Calculated properties

* Au6 Ba2 Mg1 Si1(10-10) slab [R-3m], 7.8 Å thick layer: HSE06 vacuum work function 3.5 eV
* Cd5 Pb3 Se4 Sn2 Te6 [C2]: SG4 (remark: doubtful: it includes the strain energy of another functional's geometry) formation energy -0.3 eV per atom
* Ag1 B1 Pt2 [P21/m], Pb_Ag, 1-in-8 replacement: BLYP (remark: doubtful: it includes the strain energy of another functional's geometry) substitution energy 0.7 eV
* Cu1 Pd1 Sc1 [Cmcm]: r²SCAN length of lattice vector a 4.264 Å, b-axis length 8.961 Å, unit cell dimension c 5.114 Å, mass per unit volume 7.305 g/cm³, mean NN distance 2.643 Å, minimum atomic pair distance r_min 2.557 Å
* Cd5 S6 Te2 Zn3 [R3m]: HSE06 theoretical largest eigenvalue gap in the neighborhood of the Fermi level 0.310 eV, theoretical highest occupied to lowest unoccupied eigenvalue gap 0.310 eV
* Fe1 Mn2(001) slab [C2/c], 9.8 Å thick layer: vdW-DF-cx electronic density of states near the Fermi level (within about 0.2 eV) 1.293 states/eV per atom
* Al1 As2 Ba4 In1 Sn2 [Pm]: MACE-MPA-0 (machine-learned potential) G_Hill 12.10 GPa, polycrystalline Young's modulus (Hill) 30.83 GPa, maximum zone-centre vibrational frequency of the computational cell 326.9 cm-1, mixing energy relative to Ba2AlSnAs and Ba2InSnAs in the P21/m structure 1.861 meV/atom, isotropic Poisson ratio (VRH) 0.274, polycrystalline longitudinal sound velocity 2.856 km s⁻¹
* Nb1 S1 [P3m1], Mo_Nb, 1-in-18 replacement: r²SCAN+SOC electronic density of states near the Fermi level (within about 0.4 eV) 0.579 states/eV per atom
* BaSrZn2Sn2 [P-3m1], neutral Sn vacancy, 24-atom cell, from the pure elements: r²SCAN+SOC formation energy E_f 2.5 eV
* Ca9Ag18CdGa17 [I4mm]: HSE06 electronic density of states near the Fermi level (within about 0.4 eV) 0.419 states/eV per atom
* Ga5 In1 Sb6 [R3], Sb_i^0, 24-atom supercell, referenced to the pure elements: AM05 (remark: doubtful: it includes the strain energy of another functional's geometry) formation energy E_f 2.4 eV
* Sc4PS4 [I4/m], neutral S vacancy, 36-atom cell, from the pure elements: r²SCAN formation energy E_f 4.6 eV
* RuWO5 [Amm2], (110) surface, 5.4 Å film: r²SCAN mean NN distance 1.781 Å, geometric slab thickness excluding atomic radii 7.077 Å, minimum atomic pair distance r_min 1.656 Å
* MgSc3Pd2, (110) film, about 12 Å thick, with Li for the outermost Mg: HSE06 electronic density of states near the Fermi level (within about 0.2 eV) 0.619 states/eV per atom
* Au5 Pt1(010) slab [Cmmm], 6.0 Å thick layer: HSE06 theoretical band gap 0.0 eV
* Zr5Te4 [I4/m], Mn substituting for Zr (12-fold site), 1 in 15: r²SCAN electronic density of states near the Fermi level (within about 0.4 eV) 0.610 states/eV per atom, degree of spin polarisation around EF -6.06 %, total spin moment per cell 2.893 μ_B, largest local spin magnetic moment μ_spin 3.993 μ_B
* Au1 Ca6 Pt5 [Immm]: PBEsol formation energy -0.8 eV per atom
* Mn4 N1 [Pm-3m], Bi_Mn (12-fold site), 12.5% Bi substitution: rev-vdW-DF2 (remark: doubtful) electronic density of states near the Fermi level (within about 0.4 eV) 0.874 states/eV per atom, degree of spin polarisation around EF 25.50 %, total spin moment per cell 0.217 μ_B, largest local spin magnetic moment μ_spin 3.252 μ_B
* Hf2Zr4Pt3AuNi2Al6 [Cm]: HSE06 electronic density of states near the Fermi level (within about 0.4 eV) 0.274 states/eV per atom
* Co2 Ga4 Hf3 [P3], V_Ga^0 (9-fold site), 27-atom supercell, referenced to the pure elements: rev-vdW-DF2 (remark: doubtful: it includes the strain energy of another functional's geometry) formation energy E_f 1.6 eV
* Ag2 Al2 S3 Se1 [C2]: PBEsol volume 22 Å3/atom
* Ag1 Au1 Mg1 Y1(110) slab [F-43m], 4.9 Å thick layer: SevenNet-0 (machine-learned potential) E_surf 0.8 J/m²
* ScRh3 [Pm-3m], (311) surface, 3.5 Å film: r²SCAN+rVV10 electronic density of states near the Fermi level (within about 0.2 eV) 1.586 states/eV per atom
* Cr3 Mo4(100) slab [I4/mmm], 7.5 Å thick layer: HSE06 vacuum work function 3.8 eV
* Cd1 Sn1 Te4 Zn2 [I-4], Ga_Cd, 1-in-4 replacement: PBEsol (remark: doubtful) total spin moment per cell 0.499 μ_B, largest local spin magnetic moment μ_spin 0.110 μ_B
* As2 Ca1 Hg1 Sr1(110) slab [Cmc21], 12.7 Å thick layer: HSE12s ionization potential 3.4 eV
* RbAuI4O12 [C2], neutral I vacancy (site 2 of 2), 36-atom cell: DD-PBE0 (remark: doubtful: the result may have an error that comes from the set-up or the analysis) largest local spin magnetic moment μ_spin 0.345 μ_B
* Ga6 Se1 Te5, Hg_Ga (site 2 of 6) in a sheet, 1-in-18 replacement: PBEsol (remark: doubtful) total spin moment per cell 0.500 μ_B, largest local spin magnetic moment μ_spin 0.051 μ_B
* Ga1 Li1 O6 Pb2 [P-31m], In_Pb, 1-in-6 replacement: PET-MAD-S 1.6+D3(BJ) (machine-learned potential) substitution energy -0.9 eV
* Pd1 Sc2 [Fd-3m], Hf_Sc (14-fold site), 1-in-16 replacement: vdW-DF3-opt1 substitution energy 0.4 eV
* Ag3 Ca1 Ga3 [P21/m]: r²SCAN+D4 electronic density of states near the Fermi level (within about 0.4 eV) 0.347 states/eV per atom
* Hf3Sn2S5Se5 [P3m1], neutral S-on-Sn antisite (site 2 of 2), 45-atom cell, from the pure elements: r²SCAN+rVV10 formation energy E_f 2.7 eV